monazite-type BiPO4 (space group P21/c); derived from HSE06, and from the study of self-trapping (r²SCAN, with the carrier's self-interaction removed), with any spin-orbit correction; computed E_g (incl. any SOC shift) − small electron polaron level depth: 2.72 eV
triclinic Lu2BiSc(BO3)4 (space group P1); derived from HSE06, and from the study of self-trapping (r²SCAN, with the carrier's self-interaction removed), with any spin-orbit correction; computed E_g (incl. any SOC shift) − small electron polaron level depth: 1.44 eV
orthorhombic lanthanum orthotellurate (La2TeO6) (space group P2_12_12_1); derived from HSE06, and from the study of self-trapping (r²SCAN, with the carrier's self-interaction removed), with any spin-orbit correction; computed E_g (incl. any SOC shift) − small electron polaron level depth: 2.68 eV
tetragonal vanadium pentafluoride (VF5) (space group P-4); derived from HSE06, and from the study of self-trapping (r²SCAN+rVV10, with the carrier's self-interaction removed), with any spin-orbit correction; computed E_g (incl. any SOC shift) − small electron polaron level depth: 2.11 eV